compound	symmetry	case	theory	remark	E_f [eV]
Hf3N	P6_322	neutral missing N atom, Hf-rich limit, 24-atom supercell	PET-OMat-S (machine-learned potential)	-	-0.1
GaCuSi2O6	R3	neutral missing O atom (next to 1 Ga and 2 Si), 40 atoms per supercell, pure elements as reference	MS-PBEl	doubtful: it includes the strain energy of another functional's geometry	4.1
calcium aluminum silicon nitride (CaAlSiN3)	P2_1	neutral He interstitial, 36 atoms per supercell, pure elements as reference	HSE06 hybrid DFT	-	1.6
SnSi15	P3m1	neutral missing Si atom (site 5 of 15), Si-rich limit, 64-atom supercell	TM	doubtful: it includes the strain energy of another functional's geometry	2.7
AuCo2Sc5	Fmmm	neutral Au-on-Sc antisite (site 3 of 3), 32 atoms per supercell, pure elements as reference	HSE06 hybrid DFT	doubtful: it includes the strain energy of another functional's geometry	-0.5
PdPtTe3Se	-	neutral missing Se atom in a sheet, 24 atoms per supercell, pure elements as reference	r2SCAN+rVV10	doubtful	0.7
Cd5STe4	I-4m2	neutral missing Cd atom (site 2 of 3), 30 atoms per supercell, pure elements as reference	DFT (PBEsol)	-	2.6
Ag3Pt2Sc3	P31m	neutral missing Ag atom, 24 atoms per supercell, pure elements as reference	r2SCAN meta-GGA	-	1.2
Ti2WMoTe8	P-6m2	neutral Mo vacancy, 48-atom cell, from the pure elements	r2SCAN meta-GGA	doubtful: it includes the strain energy of another functional's geometry	3.3
Sn3AlIr4La2	P-4m2	neutral H interstitial, 30 atoms per supercell, pure elements as reference	r2SCAN meta-GGA	-	-0.3
Pd9Ca2Sb4	P-3m1	neutral Pd self-interstitial, 45 atoms per supercell, pure elements as reference	MS-B86bl	doubtful: it includes the strain energy of another functional's geometry	-0.4
GaAl3N4	I-42m	neutral Al vacancy (site 1 of 2), 40-atom cell, from the pure elements	r2SCAN meta-GGA	-	9.4